Compound & Case & Method & Remark & Result \\
\hline
OH-terminated a-MoO$_{3}$ (4.1 OH/nm²) as a model for molybdenum native oxide & reaction O-H* + MoCl5 → O-MoCl4* + HCl at a full inhibitor layer of butanethiol (bound by BuSH + OH* → C4H9S* + H2O; 4.1 per nm²), less one molecule per cell,, 1.46 nm² of surface per supercell & r2SCAN+rVV10 & not checked against measurements; from a constrained structure, not a true saddle; one patch of a glass that a learned potential made; the products lie above the transition state & transition-state energy (relative to the separated reactants) -0.48 eV; shift of the transition-state energy by the inhibitor (inhibited less uninhibited surface, each at its best site) -0.19 eV \\
pristine Ru(0001) & reaction [C2H2O2]H* + RuO4 → [C2H2O2]ORuO2(OH)* at a full inhibitor layer of acetic acid (bound by AcOH → C2H3O2* + ½ H2; 7.6 per nm²), 1.57 nm² of surface per supercell & optB88-vdW//r2SCAN+rVV10 & not checked against measurements; from a constrained structure, not a true saddle & transition-state energy (relative to the separated reactants) 0.20 eV \\
YAG (YAG) & oxygen-site silicon (Si$_{\mathrm{O}}$) & r2SCAN with HSE06 band edges & an unsure finite-size correction; the host's gap may be too narrow & transition level above valence band (+6/+4) 2.17 eV; transition level below conduction band (+6/+4) 4.08 eV; transition level above valence band (+4/+2) 3.81 eV; transition level below conduction band (+4/+2) 2.45 eV \\
reaction CO* → C* + O* on Si-terminated C54-TiSi2(111) & - & RPBE//rev-vdW-DF2 & not checked against measurements; the surface itself rearranges & reaction energy (each species adsorbed separately) -0.66 eV \\
gaseous PMe2(NHtBu) & name: (tert-butylamino)dimethylphosphine & ωB97M-V without VV10//ωB97X-D3(BJ) & not checked against measurements & mean static electronic polarizability 16.8 Å³ \\
amorphous In-Ga-Zn oxide (In:Ga:Zn = 1:3:2) & O atom (bonded to 1 In, 1 Ga and 2 Zn; 3.17 Å from the defect) at interstitial H (charge -1; as H on metal; nearest metals Zn at 1.8 Å, In at 1.8 Å, Ga at 2.6 Å, Zn at 2.9 Å and Zn at 3.0 Å) & r²SCAN & such values missed their lab check; a learned potential made the glass; usually not the lowest form at this charge & quadrupole coupling C_Q of ¹⁷O -4.32 MHz; field-gradient asymmetry η 0.67 \\
Li/Ti co-substituted wurtzite GaN with cation-site fractions of 2.08% Li and 4.17% Ti & 0 GPa, Ga$_{45}$Ti$_{2}$LiN$_{48}$ quasirandom supercell, single configuration, one polar domain & r2SCAN+rVV10 & this method missed its lab check & piezoelectric constant d33 3.0 pm/V; piezoelectric constant d31 -1.5 pm/V; piezoelectric constant d15 -3.1 pm/V; piezoelectric constant d33,f of a clamped film (along c) 2.22 pm/V \\
hydrogen-terminated silicon (111) surface with a single hydrogen atom on every outermost silicon atom & ordered monolayer of the alkyne C14H26 (Si-H* + R-C≡CH → Si-CH=CHR*, R = dodecyl), 3.13 molecules/nm², 2 per cell & rev-vdW-DF2 & this kind of calculation missed its lab check; such tilts were far too large & mean tilt of the tails from the surface normal 57 degrees \\